* ordered Hg0.2Zn0.8S0.4Te0.6 [No. 160], neutral Te on the Hg site (TeHg), 40-atom cell, from the pure elements: rMS-RPBEl (remark: doubtful: it includes the strain energy of another functional's geometry) defect formation energy 2.01 eV
* Mg2Ir2Si [No. 12]: r2SCAN+SOC mean density of states in a window of roughly ±0.4 eV centred on E_F 0.400 states/eV per atom
* Co2AsTe2 [No. 194], nanosheet, 3 layers: r2SCAN+D3(BJ) average distance from each atom to its closest neighbor 2.454 Å, distance between the outermost atomic planes 22.05 Å, average layer-to-layer distance 8.395 Å
* MgCdZn4S6 [No. 160], Al substituting for Cd (AlCd), 1 in 4: r2SCAN meta-GGA unit-cell parameter a 3.894 Å, c 57.37 Å, average nearest-neighbor distance at the 4-coordinate dopant site 2.276 Å, lattice volume change on a per-atom basis -0.258 %
* (001) cotunnite-type MnF2 surface, 13.7 Å film: HSE06 hybrid DFT (remark: not the ground state) electron affinity χ 3.19 eV
* (101) AuAlS2 surface [No. 84], 12.5 Å film: WC electron affinity χ 3.34 eV
* ordered K0.5Na0.5MgBi [No. 99], neutral vacant K site (VK), 24-atom cell: HSE06 hybrid DFT calculated width of the largest electronic gap close to E_F 0.672 eV, calculated E_LUMO − E_HOMO 0.000 eV
* Na2LaSbS4 [No. 10]: DFT-LDA E_f -1.35 eV/atom
* Y3Rh2NiIn3 [P31m]: r2SCAN meta-GGA mean density of states in a window of roughly ±0.4 eV centred on E_F 0.617 states/eV per atom
* (100) Ca2MgPt2 surface [No. 71], 4.3 Å film: PET-OMat-S (machine-learned potential) γ_surf 0.81 J/m²
* WTiSi2 [Pmn21], (100) surface, 6.0 Å film: DFT (PBEsol) γ_surf 2.11 J/m²
* Ti3Ir [Fm-3m], (110) surface, 4.4 Å film: rMS-RPBEl work function Φ 3.93 eV
* ordered In0.25Ga0.75As0.5Sb0.5 [No. 115]: PET-OMat-S (machine-learned potential) average volume per atom 28.3 Å3/atom
* SrAg2InGa [Imm2]: r2SCAN+SOC mean density of states in a window of roughly ±0.4 eV centred on E_F 0.418 states/eV per atom
* (110) Ca2PtPd surface [No. 225], 4.9 Å film: HSEsol mean density of states in a window of roughly ±0.2 eV centred on E_F 0.363 states/eV per atom
* YCuSnS3 [Ama2], Mg substituting for Cu, 1 in 6: HSE06 hybrid DFT calculated width of the largest electronic gap close to E_F 2.100 eV, calculated E_LUMO − E_HOMO 0.000 eV